Calculated properties

* Ce2B7C in P4bm: GGA-PBE formation energy -0.50 eV per atom